{"formula": "H3PO4-promoted aqueous-phase hydrolysis of the Si-O linkage in the Si(OSiH3)2(OH)-OH cluster representing SiO2", "case": "with 3 extra explicit water molecules and 1 M etchant, via an associative route", "xc": "LC-ωPBE-D3(BJ)/SMD//B3LYP-D4", "remark": "this method missed its lab check", "relative Gibbs energy of the pre-reactive complex (25 °C, separated reactants as zero) [kJ mol⁻¹]": 9.7, "G_rel of the 1st TS (forming Si–O bond, 25 °C, zero at separated reactants) [kJ mol⁻¹]": 71.2, "ΔG(INT) vs. separated reactants (adduct, 25 °C) [kJ mol⁻¹]": 68.5, "free energy of the second transition state (Si–O bond breaking and 2 hydrogen transfers) with respect to the isolated reactants at 25 °C [kJ mol⁻¹]": 74.8, "Gibbs free energy change from the separated reactants to the product complex at 25 °C [kJ mol⁻¹]": 25.9}
{"formula": "H3PO4 attack on a Sn(OH)F2-OSn(OH)3 cluster representing SnO2 with Sn–O bond rupture in aqueous medium", "case": "3 additional explicit water molecules, 1 M etchant, pathway in which the metal first binds the incoming group", "xc": "ωB97M-V/C-PCM//B3LYP-D4", "remark": "this method missed its lab check; includes the metal's uptake of water; the metal may hold too few waters; forms with a further bridge, which can be much lower, were left out", "relative Gibbs energy of the pre-reactive complex (25 °C, separated reactants as zero) [kJ mol⁻¹]": -116.7, "G_rel of the 1st TS (forming Sn–O bond, 25 °C, zero at separated reactants) [kJ mol⁻¹]": -111.3, "ΔG(separated reactants → intermediate) at 25 °C, with the bond still intact and a new ligand other than water on the metal [kJ mol⁻¹]": -155.8, "Gibbs free energy change from the separated reactants to the product complex at 25 °C [kJ mol⁻¹]": -146.4}